Calculated properties

With r2SCAN, we obtain for LaMnBiO (P4/nmm) (under an applied pressure of 4 GPa) a calculated band-gap energy of 0.62 eV. Calculations on ZnSO$_{4}$ (I$\bar{4}$) with HSE06@PBE yield a calculated band-gap energy of 6.66 eV. With GW (G0W0 from PBE), we obtain for ordered MgBr$_{1.5}$I$_{0.5}$ (P3m1) a calculated band-gap energy of 4.78 eV. Calculations on Ru4Ge3C (R3) (+0.5% uniaxial strain along [0001]) with HSE06@PBE (remark: doubtful: the step to a band edge, which was taken from another method's bands, may not hold here) yield a calculated band-gap energy of 0.43 eV. Calculations on RbAsF6 (R-3) with r2SCAN+rVV10+SOC yield a calculated band-gap energy of 6.69 eV. With optB88-vdW, we obtain for TaWCr$_{2}$P$_{4}$ (Amm2) (shear strain of +6.75% between the [100] and [010] directions) a calculated band-gap energy of 0.00 eV. With PBEsol, we obtain for BC$_{2}$N (Pmm2) (-1.5% (100) biaxial strain) a calculated band-gap energy of 1.58 eV. When unstrained BC2N (phase not stated) is measured, the band gap is 2.0 eV. Calculations on 2H-AlP with HSE06 yield a calculated band-gap energy of 2.67 eV. Experiment gives AlP (phase not stated) a band gap of 2.5 eV (indirect, at low temperature). Calculations on Fe$_{2}$PdNi (P3m1) (under an applied pressure of 15 GPa) with PBEsol yield a calculated band-gap energy of 0.00 eV. With PBEsol, we obtain for V$_{3}$WSi$_{8}$ (Immm) a calculated band-gap energy of 0.00 eV. With PBE, we obtain for Sn$_{5}$SiGe$_{6}$ (P3m1) ((11$\bar{2}$0) biaxial strain, ε$_{∥}$ = +3%, ε$_{⊥}$ = 0) a calculated band-gap energy of 0.00 eV. With HSE06, we obtain for rock-salt BaS a calculated band-gap energy of 3.19 eV. Experimentally, BaS (Fm-3m) has a band gap of 3.8 eV (rock salt, indirect).